WC gives the (101) facet of tetragonal Pd₅Ni (P4/mmm, tetragonal) (t_film = 7.9 Å) a DOS near EF (about ±0.2 eV) of 2.024 states/eV per atom, a DOS spin polarization near EF of -38.71 % and a maximum local spin moment of 0.968 μ_B.

r2SCAN+rVV10 gives the (010) surface of orthorhombic TlO4Cl (Pnma) (8.6 Å film) an E_surf of 0.3 J/m2.